Simulation summary

Task: estimate the r2SCAN result for Ti diffusion along the coincident-site Rh(111)/Al2O3(0001) heterointerface (Al-terminated α-Al2O3) (3:1 coincidence cell, rotation angle 30°, Al2O3 strained by -2.2% and -2.2%) (remark: this method missed its lab check; an idealized interface; the cell's two interfaces act on each other across the thin layer).
Answer: energy of the substitutional Ti above the most stable state of Ti there 0.00 eV